compound	system	method	calculated gap between the highest occupied and lowest unoccupied levels of the thin slab before reaction, including surface states [eV]	energy of the highest occupied state of the initial slab, referenced to vacuum [eV]	slab LUMO energy vs. vacuum before the reaction step [eV]	calculated electronic band gap of the thin slab model at the end of the step, including surface states, with any evolved gas removed [eV]	slab HOMO energy vs. vacuum after reaction, with any gas-phase product removed [eV]	lowest unoccupied eigenvalue of the reacted slab, referenced to the vacuum level, with no gas-phase products present [eV]
single-silanol-terminated (101) surface of α-cristobalite SiO₂ with a hydroxyl density of 4.9 nm⁻²	etch step (*CH2)SiF3 + HF(g) + NH3(g) → *CH3 + NH3(g) + SiF4(g) (HF breaking the last Si-C back bond, with NH3 as the proton's relay), periodic slab with a lateral area of 1.63 nm²	HSE06-D3(BJ)//r2SCAN+rVV10	7.75	-9.19	-1.44	7.68	-9.02	-1.34